H-covered Si(111) with one adatom bound to each topmost Si, etch step (*Si)SiBr3 + H2O(g) → *SiH + SiBr3(OH)(g) (H2O breaking the last Si-Si back bond), in-plane cell area of 1.15 nm² / HSE06-D3(BJ)//r2SCAN+rVV10 with a ωB97M-V cluster correction (remark: not checked against measurements) / energy of adsorption before reaction (negative = favourable) -0.18 eV / relative energy of the separated products (separated reactants = 0) -0.42 eV / adsorbed product complex energy with respect to the isolated reactants -0.85 eV / energy required to desorb the volatile reaction product 0.43 eV
α-cristobalite SiO2(101) surface with a single-silanol density of 4.9 nm⁻², reaction O-H* + BBr3 → O-BBr2* + HBr (first ligand exchange), surface supercell of 1.63 nm² / ωB97M-V//r2SCAN+rVV10 (remark: not checked against measurements) / ΔE_ads before reaction (negative if bound) -0.86 eV / reaction energy after desorption of the gaseous product, relative to the separated reactants -0.80 eV / energy of the separated products relative to the separated reactants, at the best site found -0.87 eV / product-complex energy relative to the separated reactants (products adsorbed, not yet desorbed) -1.19 eV / E_des (product) 0.39 eV
bare Ru(0001) surface, reaction MoO2Cl2 → MoO2Cl* + Cl* (dissociative adsorption), surface supercell of 1.01 nm² / rev-vdW-DF2//r2SCAN+rVV10 (remark: not checked against measurements) / ΔE_ads before reaction (negative if bound) -3.12 eV / ΔE_rxn from the separated reactants to the product -3.06 eV / E_rxn at the most stable site found (product vs. separated reactants) -3.62 eV
clean AlN (10-10), reaction NH3(g) → NH2* + H* (dissociative adsorption; NH2 goes to the Al atom and H to the N atom) at two bonded surface atoms (bare Al and bare N), surface supercell of 1.23 nm² / ωB97M-V//r2SCAN+rVV10 (remark: not checked against measurements) / ΔE_ads before reaction (negative if bound) -1.89 eV / ΔE_rxn from the separated reactants to the product -2.53 eV
β-Si3N4 (0001) surface with NH2 and NH densities of 6.0 and 6.0 nm⁻², respectively, reaction N-Hf(C5H5)(NMe2)2* + NH3 → N-Hf(C5H5)(NH2)(NMe2)* + HNMe2 (co-reactant's ligand exchange; following N-H* + HfCp(NMe2)3 → N-Hf(C5H5)(NMe2)2* + HNMe2; the grafted Hf is bonded to one NH of the surface), surface supercell of 1.50 nm² / ωB97M-V//r2SCAN+rVV10 (remark: not checked against measurements) / ΔE_ads before reaction (negative if bound) -0.33 eV / reaction energy after desorption of the gaseous product, relative to the separated reactants 0.11 eV / energy of the separated products relative to the separated reactants, at the best site found -0.13 eV / product-complex energy relative to the separated reactants (products adsorbed, not yet desorbed) 0.01 eV / E_des (product) 0.10 eV
bare Si(001)-2×1 surface, reaction PH3(g) → PH2* + H* (dissociative adsorption; PH2 goes to the Si atom and H to the As atom) at the two atoms of one dimer (bare Si and bare As), surface supercell of 2.36 nm² / rev-vdW-DF2//r2SCAN+rVV10 (remark: not checked against measurements; the adsorbed state is at another site) / ΔE_ads before reaction (negative if bound) -1.15 eV
H-covered Si0.75Ge0.25(001)-2×1, strained to the lattice of Si (−1.0%), reaction SiH4(g) + H* → SiH3* + H2(g) (exchange with a surface group; the molecule's Si atom gives one of its own H atoms to the leaving group, and takes the surface's) at a surface Si atom, 2.36 nm² cell / HSE06-D3(BJ)//r2SCAN+rVV10 (remark: not checked against measurements; one random arrangement of the alloy) / ΔE_ads before reaction (negative if bound) -0.30 eV / reaction energy after desorption of the gaseous product, relative to the separated reactants -0.28 eV / product-complex energy relative to the separated reactants (products adsorbed, not yet desorbed) -0.33 eV / E_des (product) 0.05 eV
fluorinated (-111) surface of monoclinic ZrO2 with 18.0 F atoms per nm², ligand transfer F* + Hacac → acac* + HF, which hands acac to a top Zr atom (originally bonded to 5 F and 3 O), cell area 1.33 nm² / ωB97M-V//r2SCAN+rVV10 (remark: not checked against measurements; the starting site has a lower form; the surface is metastable, as it has a lower form) / adsorption energy of the reactant in the initial state, negative when bound -1.38 eV / E_rxn for the most stable form of the surface found, isolated reactants to isolated products -0.61 eV
4H-SiC(0001) with a monolayer of H (one on each outermost Si atom), etch step (*C)3SiH + CH3(g) → (*C)3Si• + CH4(g) (CH3• taking H), in-plane cell area of 0.98 nm² / RPBE//r2SCAN+rVV10 (remark: not checked against measurements; on the hexagonally stacked one of this polytype's two terraces) / energy of adsorption before reaction (negative = favourable) 0.03 eV / relative energy of the separated products (separated reactants = 0) -0.92 eV / adsorbed product complex energy with respect to the isolated reactants -0.89 eV / energy required to desorb the volatile reaction product -0.03 eV
hydroxylated hexagonal La2O3(0001) at a coverage of 10.0 OH per nm², reaction O-Hf(NEtMe)3* + H2O → O-Hf(NEtMe)2(OH)* + HNEtMe (co-reactant's ligand exchange; following O-H* + Hf(NEtMe)4 → O-Hf(NEtMe)3* + HNEtMe; the grafted Hf is bonded to one O and one OH of the surface), surface supercell of 1.20 nm² / ωB97M-V//r2SCAN+rVV10 (remark: not checked against measurements) / ΔE_ads before reaction (negative if bound) -0.75 eV / reaction energy after desorption of the gaseous product, relative to the separated reactants -0.60 eV / product-complex energy relative to the separated reactants (products adsorbed, not yet desorbed) -1.28 eV / E_des (product) 0.68 eV
clean monoclinic HfO2(-111), reaction SiMe2(NMe2)2 → SiMe2(NMe2)* + NMe2* (dissociative adsorption), surface supercell of 1.31 nm² / RPBE//r2SCAN+rVV10 (remark: not checked against measurements) / ΔE_ads before reaction (negative if bound) 0.53 eV / ΔE_rxn from the separated reactants to the product 0.86 eV / E_rxn at the most stable site found (product vs. separated reactants) -0.34 eV
pristine TiO2-terminated (001) facet of SrTiO3 in its tetragonal phase, etch step NF3(g) → F (on 1 Ti) + NF2 (on 1 Ti), where the NF2 is held only through its F, with no bond from its N to the surface (NF3 breaking its N-F bond), cell area 1.21 nm² / HSE06-D3(BJ)//r2SCAN+rVV10 (remark: not checked against measurements) / adsorption energy of the reactant in the initial state, negative when bound -0.41 eV
Ge(001)-(2×1):H surface, apart from the reacting sites, reaction SnH4(g) → SnH3* + H* (dissociative adsorption) at the two atoms of one dimer (bare Ge and bare Ge), surface supercell of 2.56 nm² / rev-vdW-DF2//r2SCAN+rVV10 (remark: not checked against measurements) / ΔE_ads before reaction (negative if bound) -0.45 eV / ΔE_rxn from the separated reactants to the product -1.67 eV
α-AlF3 (11-20), ligand transfer F* + Sn(acac)2 → acac* + SnF(acac), which hands acac to a top Al atom (originally bonded to 5 F), cell area 1.39 nm² / rev-vdW-DF2//r2SCAN+rVV10 (remark: not checked against measurements) / adsorption energy of the reactant in the initial state, negative when bound -2.04 eV / ΔEr from isolated reactants to desorbed products -1.57 eV / final-state energy before desorption, relative to the separated reactants -1.50 eV / reaction energy of the product desorption step -0.07 eV
SnF4 (001) surface, ligand transfer F* + SiCl2(CH3)2 → Cl* + SiFCl(CH3)2, which hands Cl to a top Sn atom (originally bonded to 6 F), cell area 1.65 nm² / HSE06-D3(BJ)//r2SCAN+rVV10 (remark: not checked against measurements) / adsorption energy of the reactant in the initial state, negative when bound -0.20 eV / ΔEr from isolated reactants to desorbed products -0.80 eV / final-state energy before desorption, relative to the separated reactants -1.24 eV / reaction energy of the product desorption step 0.44 eV
bare rutile SnO2(110), reaction SiMe3(NMe2) → SiMe3* + NMe2* (dissociative adsorption), surface supercell of 1.29 nm² / rev-vdW-DF2//r2SCAN+rVV10 (remark: not checked against measurements; sensitive to the slab's thickness) / ΔE_ads before reaction (negative if bound) -1.44 eV
fluorinated β-Ga2O3(010), with 11.6 F per nm², ligand transfer F* + AlCl2(CH3) → Cl* + AlFCl(CH3), which hands Cl to a top Ga atom (originally bonded to 3 F and 2 O), 1.37 nm² cell / HSE06-D3(BJ)//r2SCAN+rVV10 (remark: not checked against measurements; the surface is metastable, as it has a lower form) / adsorption energy of the reactant in the initial state, negative when bound -2.54 eV / ΔEr from isolated reactants to desorbed products -0.70 eV / final-state energy before desorption, relative to the separated reactants -2.54 eV / reaction energy of the product desorption step 1.85 eV
amorphous InGaZnO4 surface with an OH density of 6.9 nm⁻², reaction O-Zr(NEtMe)3* + H2O → O-Zr(NEtMe)2(OH)* + HNEtMe (co-reactant's ligand exchange; following O-H* + Zr(NEtMe)4 → O-Zr(NEtMe)3* + HNEtMe; the grafted Zr is bonded to one O and one OH of the surface), surface supercell of 1.16 nm² / rev-vdW-DF2//r2SCAN+rVV10 (remark: not checked against measurements; one patch of a glass that a learned potential made) / ΔE_ads before reaction (negative if bound) -0.88 eV / reaction energy after desorption of the gaseous product, relative to the separated reactants -1.02 eV / energy of the separated products relative to the separated reactants, at the best site found -1.50 eV / product-complex energy relative to the separated reactants (products adsorbed, not yet desorbed) -1.54 eV / E_des (product) 0.52 eV
wurtzite-phase ZnO(0001) ALD starting surface with 5.6 bridging hydroxyls (OH) per nm², reaction O-H* + Sn(iPr)(NMe2)3 → O-Sn(iPr)(NMe2)2* + HNMe2 (first ligand exchange), surface supercell of 1.08 nm² / HSE06-D3(BJ)//r2SCAN+rVV10 (remark: not checked against measurements; the polar slab has an unscreened field) / ΔE_ads before reaction (negative if bound) -2.13 eV / reaction energy after desorption of the gaseous product, relative to the separated reactants -1.76 eV / energy of the separated products relative to the separated reactants, at the best site found -2.13 eV / product-complex energy relative to the separated reactants (products adsorbed, not yet desorbed) -2.36 eV / E_des (product) 0.60 eV
bare alpha-MoO3(010), ligand transfer O* + COCl2 → O-COCl* + Cl*, which hands Cl to a top Mo atom (originally bonded to 6 O), cell area 1.29 nm² / rev-vdW-DF2//r2SCAN+rVV10 (remark: not checked against measurements; the slab may be too thin) / adsorption energy of the reactant in the initial state, negative when bound -0.25 eV / ΔE from the separated reactants to the product 0.49 eV
otherwise H-covered Al0.25Ga0.75N(0001), reaction NH3(g) + CH3* → NH2* + CH4(g) (exchange with a surface group; the molecule's H atom bonds to the surface group's C atom, and the rest of the molecule stays on the surface) at a surface Ga atom, H on three top atoms in four, a neighbouring Ga bears H, 1.04 nm² cell / HSE06-D3(BJ)//r2SCAN+rVV10 (remark: not checked against measurements; one random arrangement of the alloy) / ΔE_ads before reaction (negative if bound) -2.07 eV / reaction energy after desorption of the gaseous product, relative to the separated reactants -0.71 eV / product-complex energy relative to the separated reactants (products adsorbed, not yet desorbed) -0.64 eV
Si0.5Ge0.5(100) 2×1 with a single F bonded to each dimer atom, etch step F2(g) → F (on a further Si) + F (on its neighbour Ge and a further Si), with the surface's Ge-Si parted (the first reaction of F2 near the Ge-Ge back bond of (*Ge)GeF3; once the site has reacted with 2 F2), cell area 1.22 nm² / RPBE//r2SCAN+rVV10 (remark: not checked against measurements; one random arrangement of the alloy) / adsorption energy of the reactant in the initial state, negative when bound 0.32 eV / ΔE from the separated reactants to the product -4.87 eV
clean Si(001)-(2×1) with one Sb substituted at the closest like top-layer site that is not bonded to the reaction site, reaction SiH4(g) → SiH3* + H* (dissociative adsorption) at the two atoms of one dimer (bare Si and bare Si), surface supercell of 2.36 nm² / r2SCAN+rVV10 (remark: not checked against measurements) / ΔE_ads before reaction (negative if bound) -0.37 eV / ΔE_rxn from the separated reactants to the product -2.32 eV
α-phase Al2O3(0001) surface after hydroxylation, with an areal density of bridging OH of 15.3 nm⁻², reaction O-H* + WCl5 → O-WCl4* + HCl (first ligand exchange), surface supercell of 1.37 nm² / RPBE//r2SCAN+rVV10 (remark: not checked against measurements) / ΔE_ads before reaction (negative if bound) -0.15 eV / reaction energy after desorption of the gaseous product, relative to the separated reactants -0.38 eV